Calculated properties

Formula; Space group; System; Theory; Result; expt.
Rh2O3(II)-type Ga₂O₃; -; +1% isotropic strain within the (010) plane; HSE06; "calculated smallest direct gap 4.396 eV; energy relative to the unstrained cell 2.451 meV/atom; mean in-plane stress, positive in tension 4.117 GPa"; unstrained Ga2O3 (β, C2/m): smallest direct gap 4.9 eV (ARPES)
TaWV₂S₈; Pmm2; +2.4% isotropic strain within the (010) plane; LDA; "density of states within about 0.4 eV of the Fermi level 0.597 states/eV per atom; spin polarisation near the Fermi level -2.63 %; largest spin moment on one atom 0.573 μB"; -
BaMgGaSn2; I-4m2; -; PBEsol; "elastic constant C33 56.68 GPa; elastic constant C44 7.02 GPa; Drude plasma energy (mean over directions) 4.135 eV; Drude plasma energy (in the basal plane) 3.330 eV; Drude plasma energy (along c) 5.395 eV; resistivity times mean free path, ρλ (mean over directions) 19.87 10⁻¹⁶ Ω m²"; -
Ag₂PbCl₄; C2/m; -; GFN1-xTB (tight binding); bulk modulus 26 GPa; -